Computed values

At the GGA-PBEsol level, BeMg3SeTe3 (No. 8) shows a mean electronic relative permittivity of 6.021 and a long-wavelength refractive index (mean over directions) of 2.454.

According to r²SCAN, ordered HgAl1.5Ga0.5Se2 (No. 8) has a mean electronic relative permittivity of 6.219 and a long-wavelength refractive index (mean over directions) of 2.494.

According to GAM, Rb2Li2CaZnSe4 (C222) (+1.12% shear strain between [010] and [001]) has a mean electronic relative permittivity of 4.255 and a long-wavelength refractive index (mean over directions) of 2.063.

According to GGA-PBEsol, Rb3LuBr4Cl2 (No. 2) has a mean electronic relative permittivity of 2.753 and a long-wavelength refractive index (mean over directions) of 1.659.